[GGA-PBEsol] WTaS2Se2 [P3m1, no. 156], neutral fluorine interstitial (F_i), supercell size: 24 atoms, reference: pure elements (remark: doubtful: it includes the strain energy of another functional's geometry): formation energy = -0.89 eV